Calculated properties

Formula	Space group	Method	Theoretical lowest direct bandgap [eV]
Ga2B2N3As	Pmm2	HSE06@PBE	2.473